At the r²SCAN level, Ru3Rh5 in Pmm2 shows a density ρ of 12.44 g/cm³, an energy relative to competing phases of 19 meV/atom, a cohesive energy per atom of 5.73 eV atom⁻¹ and a DOS(EF) of 1.12 per eV per atom.

According to r²SCAN+rVV10, As16Te3 in R-3m has a density ρ of 5.89 g/cm³, an energy relative to competing phases of 31 meV/atom, a cohesive energy per atom of 2.94 eV atom⁻¹ and a DOS(EF) of 0.09 per eV per atom.

Experiment gives Ba2CaTeO6 (Fm-3m) a density of 6.04 g/cm³ (perovskite-type, X-ray density). At the r²SCAN level, double perovskite Ba2CaTeO6 shows a density ρ of 6.03 g/cm³, an energy relative to competing phases of -94 meV/atom and a cohesive energy per atom of 5.18 eV atom⁻¹.

At the r²SCAN level, LiSr3RuO6 in R-3c shows a density ρ of 5.21 g/cm³, an energy relative to competing phases of -64 meV/atom and a cohesive energy per atom of 5.22 eV atom⁻¹.

In experiments on RhAsS (pyrite-type derivative), the density is 7.22 g/cm³ (298 K, X-ray density). According to r²SCAN, RhAsS in P2_13 has a density ρ of 7.11 g/cm³, an energy relative to competing phases of 7 meV/atom and a cohesive energy per atom of 4.48 eV atom⁻¹.

At the r²SCAN+rVV10 level, Y5Bi4Se in R-3m shows a density ρ of 7.63 g/cm³, an energy relative to competing phases of 13 meV/atom, a cohesive energy per atom of 4.77 eV atom⁻¹ and a DOS(EF) of 0.21 per eV per atom.

At the r²SCAN+rVV10 level, In2AlP3 in Imm2 shows a density ρ of 4.10 g/cm³, an energy relative to competing phases of 6 meV/atom and a cohesive energy per atom of 3.76 eV atom⁻¹.

According to r²SCAN, Na6TeO6 in P2_1/c has a density ρ of 3.57 g/cm³, an energy relative to competing phases of 97 meV/atom and a cohesive energy per atom of 3.54 eV atom⁻¹.